Simulation summary

## orthorhombic ZnV₃O₈ (space group Iba2, orthorhombic)
r2SCAN+U and HSE06 results
high-frequency dielectric constant: 4.35
ionic contribution to the dielectric constant: 8.03
refr. index: 2.09
linear birefringence: 0.008
sub-bandgap reflectance: 0.124
optical polarizability: 18.6 Å³ per formula unit

## Na3MoO4Cl (space group P4/nmm)
r2SCAN results
per-axis rms displacement of Na atoms from equilibrium at 0 K: 0.068 Å
per-axis rms displacement of Mo atoms from equilibrium at 0 K: 0.038 Å
per-axis rms displacement of O atoms from equilibrium at 0 K: 0.068 Å
per-axis rms displacement of Cl atoms from equilibrium at 0 K: 0.060 Å